Simulation summary

amorphous InGaZnO4 (cooled at 270 K/ps), O atom (bonded to 2 In and 1 Ga; 3.08 Å from the defect) at an O vacancy (charge +2; the missing O was bonded to 1 In, 1 Ga and 2 Zn; nearest metals In at 2.4 Å, Zn at 2.4 Å, Ga at 2.6 Å, Zn at 3.0 Å and Zn at 3.2 Å); r²SCAN (remark: such values missed their lab check; a learned potential made the glass); C_Q(¹⁷O): 4.77 MHz; asymmetry parameter of the nuclear quadrupole interaction: 0.49